DFT results

Formula	Space group	Theory	Total magnetic moment per atom [Bohr magnetons per atom]
Ga3 Li1 Na1 Ni2	R3m	r2SCAN	0.0
Cd2SnGeP4	I-4	r2SCAN	0.0
Mg2CdS3	Cmc21	r2SCAN	0.0
Hf1 Mg1 O5 Sr2	Ima2	HSEsol	0.0
Co1 Ni2 S2 Sn2	C2/m	r2SCAN	0.2
Mo1 O7 Te2	Pmn2_1	r2SCAN+rVV10	0.0
B14 Ba3	P4/mmm	r2SCAN+rVV10	0.0
Y4Sb3O	P4/nmm	r2SCAN	0.0
RbHf2N3	P-3m1	r2SCAN	0.0
RuTeSe	P213	r2SCAN	0.0
O7 Pb1 V2	P6_3/m	r2SCAN+U	0.0
Al2 Li1 Rh1	Cmme	PBEsol	0.0
Ge1 P1 Rb1	R3m	HSE06+D3	0.0
Li2PbW3O12	C2/c	r2SCAN+U	0.0
sodium bismuth disulfide (NaBiS2)	Cmme	r2SCAN+rVV10	0.0
Fe1 H6 Si7	P-43m	r2SCAN	0.0